r2SCAN+SOC predicts that CoTaTe2 in P2_1/c, No. 14 has a MAE per unit volume of 0.61 MJ/m³ and an E_MAE of 0.35 meV per magnetic atom.